Mg2Sc2InGaC4 (space group I-42m) | PBEsol (remark: doubtful: the cell and its end members may not have kept one structure) | ΔE<sub>mix</sub> vs. P-4m2 MgScInC<sub>2</sub> and P-4m2 MgScGaC<sub>2</sub> 5.404 meV/atom